Task: estimate the r2SCAN+rVV10 result for Mn6/W(110) (lowest form found, unreacted with the surface) (remark: this method missed its lab check).
Answer: energy gain per atom on clustering of isolated adatoms (positive if clustering is favorable) 0.27 eV, E_detach (one atom to an isolated adatom) 0.51 eV, energy released per atom on forming the adsorbed cluster from free gas-phase atoms (positive if exothermic) 3.79 eV, splitting energy into 4-atom + 2-atom adsorbed clusters 0.72 eV and splitting energy into 3-atom + 3-atom adsorbed clusters 0.75 eV

Q: What does optB88-vdW//rev-vdW-DF2 give for the reaction Ru(C2H5)Cp(CO)2* + O* → Ru(C2H5)Cp(CO)* + CO2* on Ru(0001) (remark: this method puts whole depositions too far uphill)?
A: The reaction energy at infinite separation of the adsorbed species is 0.86 eV.

Task: estimate the transition-state theory on rev-vdW-DF2//r2SCAN+rVV10 result for tris(acetylacetonato)ruthenium adsorbed on a full inhibitor layer of acetic acid (bound by AcOH + NH2* → C2H3O2* + NH3; 4.3 per nm²) on amorphous Si3N4 with 4.3 NH2 and 4.3 NH per nm² (1.16 nm² cell) (remark: not checked against measurements; crowded by its periodic images; one patch of a glass that a learned potential made; the slab has a lower form; with estimated vibrations).
Answer: Arrhenius activation energy of molecular desorption at 250 °C 0.76 eV, 150 °C rate constant for desorption as the intact molecule, as log10(k/s⁻¹) 10.2, 250 °C rate constant for desorption as the intact molecule, as log10(k/s⁻¹) 11.9 and 350 °C rate constant for desorption as the intact molecule, as log10(k/s⁻¹) 13.1

Q: What does a collision-limit estimate on ωB97M-V//PBE0-D3(BJ) with Lindemann falloff give for the gas-phase reaction SiH3N(C(CH3)(NCH3))(CH3) → SiH3N(C(CH3)(N))(CH3) + CH3 (remark: not checked against measurements)?
A: The log10 of an upper bound on the rate constant in s⁻¹ at 300 °C, in 100 Pa of N2 is -11.3.

Task: estimate the r2SCAN on r2SCAN+rVV10 geometries result for the reaction La-O + HF → La-F + H-O of one molecule with one La-O bond in amorphous phase of La2O3 (at one 2.46 Å bond picked as typical, with the attacked La bonded to 7 O, and the leaving O to 4 La at angles of 104°, 106° and 135° to the bond) (remark: the same calculation in r2SCAN+rVV10 missed its lab check on reaction energies; a learned potential made the glass; other bonds change too; the search is unsure in glasses with a metal; the molecule falls apart with no barrier).
Answer: energy change on reaction, starting from the free gas and the gas-free glass (negative when favoured) -1.49 eV

Q: What does HSE06-D3//r2SCAN+rVV10 give for MoF6 on Cl-terminated Si0.5Ge0.5(100)-(2×1), with one Cl per dimer atom (coverage 0.82 per nm², intact) (remark: not checked against measurements; the gap nearly closes, so it's sensitive to the cell and method; one random arrangement of the alloy)?
A: The binding energy to the surface (negative if bound) is -0.28 eV.

Q: What does r²SCAN give for a Si dangling bond (backed by three O) with added O near the interface of SiO2 on the polar faces of 4H-SiC (4.6 Å into the amorphous SiO2 from interface 1, the Si face, (0001), of 4H-SiC against SiO2) (remark: one site in one model; shallow levels aren't counted; a lower structure may be missing; the passivant also bonds to other atoms)?
A: The favored charge state with the Fermi energy at the 4H-SiC VBM is 0.00 e and the stable charge state at the CBM of 4H-SiC is -1 e.

Task: estimate the GGA-PBEsol result for the Σ17 (223)[1-10] symmetric tilt grain boundary in rock-salt MgO (remark: not checked against measurements).
Answer: grain boundary formation energy 2.241 J/m2

Task: estimate the ωB97M-V//ωB97X-D3(BJ) result for gaseous CF2BrI (name: bromodifluoroiodomethane).
Answer: root-mean-square radius of the excess electron's orbital at the optimized anion geometry 2.2 angstrom

Task: estimate the PBEsol ΔSCF on r2SCAN+rVV10 geometries result for a Br atom (bonded to Si of the surface; accepting an H bond from O) of reacted HfBr4 (split into Br3Hf (on O and Si) and Br (on Si)) on SiO2 (amorphous, dried, strained and exposed Si, free OH: 1.4/nm²) (coverage 0.69 per nm²) (remark: not checked against measurements; one small patch, and a learned potential made the glass; the surface is metastable, as it has a lower form; other products may be lower).
Answer: Br 3d5/2 core-level shift (CLS) from the line of Br bound to Hf in gas-phase HfBr4 -0.30 eV

Q: What does HSE06//r2SCAN+rVV10 give for the removal of one surface atom as InBr3(g) on hydroxylated bixbyite In2O3(111) with a bridging OH coverage of 3.4 per nm², in which 3.4 OH per nm² have been replaced by Br (1.78 nm² cell) (remark: not checked against measurements; an upper bound)?
A: The energy required for removal at the least strongly held site found, any ligands being taken from the surface is 4.30 eV.

Task: estimate the rev-vdW-DF2//r2SCAN+rVV10 result for the etch step *AlF2 + *O + HF(g) + H2O(g) → *AlF2-F + *O-H + H2O(g) (HF splitting its H-F bond over AlF2 and O, with H2O as the proton's relay) on amorphous Al2O3 with 7.2 F per nm² (at a site with one Al that starts bonded to F at 1.65, F at 1.72, O at 1.79 and O at 1.82 Å, 1.11 nm² cell) (remark: not checked against measurements; one patch of a glass that a learned potential made; one site of one small amorphous model; the surface is metastable, as it has a lower form).
Answer: E(slab with both reactants co-adsorbed) − E(slab) − ΣE(isolated molecules) -2.10 eV

Q: What does transition-state theory on r2SCAN+rVV10 give for the reaction [C5H4N]* + Ru(EtCp)(dmpd) → dmpd* + [C5H4N]Ru(EtCp)* (Ru(EtCp)(dmpd) = (2,4-dimethylpentadienyl)(ethylcyclopentadienyl)ruthenium) at a full inhibitor layer of pyridine (bound by pyridine → C5H4N* + ½ H2; 4.5 per nm²), less one molecule per cell, on clean (100)-oriented TiN surface (1.78 nm² cell, gas at 10 Pa) (remark: not checked against measurements; a structure isn't fully relaxed; from a constrained structure, not a true saddle; its electronic state is in doubt; the final products' energy is unknown; with estimated vibrations)?
A: The log10 of the net rate per site in s⁻¹ at 150 °C, ignoring competing reactions is -75.7, the log10 of the net rate per site in s⁻¹ at 250 °C, ignoring competing reactions is -61.6 and the log10 of the net rate per site in s⁻¹ at 350 °C, ignoring competing reactions is -51.9.

Task: estimate the B3LYP-D4/C-PCM with no outer waters result for aqueous C6H5O7³⁻ (singlet, protonated at alcohol O; ligand, in any protonation state: citrate).
Answer: length of the O–H bond to the most positive H atom 0.980 angstrom and zero point energy EZP 300.8 kJ mol⁻¹

Q: What does PBEsol on r2SCAN geometries give for Zr at the Cu position in copper dialuminide in I4/mcm (remark: not checked against measurements)?
A: The solution energy of Zr relative to bulk Zr and bulk Cu is 1.80 eV.

Task: estimate the DD-RSH-CAM result for the Co interstitial in 2H-tungsten(IV) selenide (remark: a lower state may be missing; less sure for a partly filled d or f shell; this method missed its lab check).
Answer: transition level ε(2+/+) measured from the VBM 0.50 eV, transition level ε(2+/+) measured down from the CBM 1.01 eV, transition level ε(+/0) measured from the VBM 1.43 eV and transition level ε(+/0) measured down from the CBM 0.08 eV

Q: What does PBEsol ΔSCF on HSE06 geometries give for the mean line of the regular Si atoms inside the Si in a stack of Si4O5N2/Si(001) interface (remark: one small model of the interface)?
A: The EB(Si 2p) relative to E_VBM(Si), calibrated to one measured peak is 99.62 eV.

Q: What does r²SCAN give for the strontium copper antimonide SrCu2Sb2 in P4/nmm (r2SCAN structure)?
A: The areal ballistic conductance for transport normal to the (001) plane is 0.187 ×10¹⁵ S/m², the areal ballistic conductance for transport normal to the (100) plane is 0.486 ×10¹⁵ S/m², the areal ballistic conductance for transport normal to the (110) plane is 0.425 ×10¹⁵ S/m², the areal ballistic conductance for transport normal to the (101) plane is 0.457 ×10¹⁵ S/m² and the areal ballistic conductance for transport normal to the (111) plane is 0.415 ×10¹⁵ S/m².

Q: What does ωB97M-V//ωB97X-D3(BJ) give for the gas-phase dissociation SnMe3(dmp)⁺ (rearranged) → SnMe3⁺ + dmp (dmp: 3-dimethylaminopropyl) (remark: not checked against measurements)?
A: The dissociation energy (T = 0 K) is 2.13 eV.

Task: estimate the HSE result for interstitial W in 1T-HfS2 in P-3m1 (remark: a lower state may be missing; a less sure level; this method missed its lab check on levels).
Answer: E_ZPL (electron capture, initial charge +3) 0.95 eV, Franck–Condon shift for electron capture at charge +3 0.37 eV, mean phonon energy Eph for capture of an electron by the +3 charge state 21 meV, Huang–Rhys factor S (lower bound, electron capture, q = +3) 18.1, classical energy barrier to non-radiative electron capture by the defect in charge state +3 0.22 eV and PL peak position for radiative electron capture by the +3 charge state 0.57 eV

Q: What does HSE give for substitutional Hg in diamond (carbon) (in its lowest form at each charge)?
A: The change in charged-state formation energy at EF = VBM, q = -1, hydrostatic ΔV/V = -1.5% is 759 meV, the change in charged-state formation energy at EF = VBM, q = -1, hydrostatic ΔV/V = +1.5% is -740 meV, the change in defect formation energy at -2% biaxial strain in the (001) plane, most favorable orientation, charge state -1, Fermi level at the VBM is 1550 meV, the change in defect formation energy at +2% biaxial strain in the (001) plane, most favorable orientation, charge state -1, Fermi level at the VBM is -2159 meV, the formation energy at -1% strain under [110] uniaxial stress relative to the unstrained crystal, charge state -1, energetically most favourable orientation, Fermi level at the valence band maximum is 303 meV and the formation energy at +1% strain under [110] uniaxial stress relative to the unstrained crystal, charge state -1, energetically most favourable orientation, Fermi level at the valence band maximum is -544 meV.

Q: What does RPBE//rev-vdW-DF2 give for the surface step TaBr5* + SiCl3* → TaBr4* + SiBrCl3* on the silicon-terminated (10-12) face of TaSi2 (remark: the surface itself rearranges; the barrier may be far too high, as the path may not begin at the reactant's lowest pose; only an estimate, as no saddle converged)?
A: The activation energy relative to the separately adsorbed reactants is 1.20 eV.

Task: estimate the rev-vdW-DF2 result for MoO2(NH)Cl* → MoO2(NH)* + Cl* on the Mo/N-terminated β-Mo2N(001) surface (remark: this method puts whole depositions too far uphill; the program warned about an electronic state).
Answer: reaction energy at infinite separation of the adsorbed species 0.13 eV

Task: estimate the r²SCAN result for an O atom (bonded to 2 In and 1 Zn; 3.63 Å from the defect) at interstitial H (charge +1; as a hydroxyl; nearest metals In at 2.6 Å, Zn at 2.7 Å, Zn at 2.7 Å, Zn at 2.7 Å and Ga at 3.3 Å) in amorphous InGaZnO4 with a low mass density of 5.24 g cm⁻³ (remark: such values missed their lab check; a learned potential made the glass).
Answer: NQCC C_Q for ¹⁷O 5.31 MHz and asymmetry parameter of the nuclear quadrupole interaction 0.55

Task: estimate the r2SCAN+rVV10 result for an adsorbed Mo5 cluster on the basal plane of monolayer 1T-PtSe2 (lowest form found, unreacted with the surface) (remark: this method missed its lab check; rests on an intact structure that is metastable against reacting with the surface).
Answer: energy gain per atom on clustering of isolated adatoms (positive if clustering is favorable) 1.66 eV, E_detach (one atom to an isolated adatom) 2.59 eV, formation energy per metal atom (reference: bulk metal) 2.70 eV, energy released per atom on forming the adsorbed cluster from free gas-phase atoms (positive if exothermic) 3.29 eV and splitting energy into 3-atom + 2-atom adsorbed clusters 3.08 eV

Q: What does ωB97M-V//r2SCAN+rVV10 give for the reaction Zr(NH3)2* + 4 F* → ZrF4(NH3)2(g) at the added Zr atom (originally bonded to 6 F) on β-ZrF4(100) + 1 ZrF4 unit (1.54 nm² cell) (remark: not checked against measurements)?
A: The energy to desorb the etch product is 3.23 eV.

Task: estimate the r2SCAN with HSE06 band edges + a polaron self-interaction correction result for Hf on Nb's site in ferroelectric LiNbO3 in R3c (remark: such peaks were too low in GaN; this method missed its lab check on levels).
Answer: PL peak position for radiative electron capture by the 0 charge state 2.64 eV

Task: estimate the rev-vdW-DF2 result for an extra W atom on the Se side of free-standing Janus monolayer WSSe in the 2H phase (remark: the same atoms are lower as another defect; not checked against measurements).
Answer: binding energy of the free neutral atom to the sheet (positive if bound) 1.23 eV

Task: estimate the binary-encounter-Bethe (BEB) theory on Hartree-Fock orbitals with an ωB97M-V threshold result for gaseous ZrCl3(OPh) (name: trichloro(phenoxo)zirconium) (remark: not checked against measurements; Hartree-Fock's electronic state may differ from DFT's).
Answer: electron-impact ionisation rate coefficient for Maxwellian electrons at kT = 2 eV 5.6e-16 m³/s, electron-impact ionisation rate coefficient for Maxwellian electrons at kT = 3 eV 4.5e-15 m³/s, electron-impact ionisation rate coefficient for Maxwellian electrons at kT = 5 eV 3.1e-14 m³/s and electron-impact ionisation rate coefficient for Maxwellian electrons at kT = 10 eV 1.7e-13 m³/s

Task: estimate the ωB97M-V//PBE0-D3(BJ) result for the gas-phase reaction InH2(NMe2) → InH2 + NMe2 (remark: not checked against measurements).
Answer: BDE_298 266.3 kJ mol⁻¹, reaction Gibbs free energy at 298 K and 1 bar 214 kJ mol⁻¹, reaction Gibbs free energy at 500 K and 1 bar 180 kJ mol⁻¹ and reaction Gibbs free energy at 700 K and 1 bar 146 kJ mol⁻¹

Q: What does HSE give for a V_O–2F complex near the a-SiO2/a-InGaZnO4 interface in model 2 (1.3 Å into the amorphous InGaZnO4 from interface 2) (remark: one site in one model; a lower structure may be missing; not checked against measurements)?
A: The energy gained by binding 2 separate interstitial F atoms from 7.0 Å into a-InGaZnO4 (positive if bound), EF at the top of the a-InGaZnO4 valence band is -3.66 eV, the Eb (positive = bound) vs. 2 isolated interstitial F atoms 7.0 Å into a-InGaZnO4, EF at midgap of a-InGaZnO4 is 2.50 eV and the dissociation energy into 2 separate interstitial F atoms 7.0 Å into amorphous InGaZnO4 (positive if bound), Fermi level at the conduction band minimum of amorphous InGaZnO4 is 2.50 eV.

Task: estimate the HSE result for Ni on Ga's site in beta-Ga2O3 in C2/m (on the 4i site with 6 O neighbours at a mean 2.00 Å, with the pure elements as reservoirs) (remark: a hybrid suits this metal reservoir poorly; not checked against measurements).
Answer: defect formation enthalpy with the Fermi energy at midgap 2.40 eV, most stable charge state with the Fermi level at midgap -1 e, defect formation energy at the valence band maximum (q = +1) 1.68 eV, defect formation energy at the valence band maximum (q = 0) 2.74 eV and defect formation energy at the valence band maximum (q = -1) 4.51 eV